TaSbRh₆ [P4/mmm, #123], 2 + 2 superlattice by HSE → density of states within about 0.4 eV of the Fermi level 0.369 states/eV per atom
MgCdScN [P2/m], 1 + 1 superlattice by GGA-PBEsol → density of states within about 0.4 eV of the Fermi level 0.727 states/eV per atom